Computed values

Calculations on ZnMgSeTe in P3m1, No. 156 with r²SCAN yield a heat of formation of -0.88 eV/atom.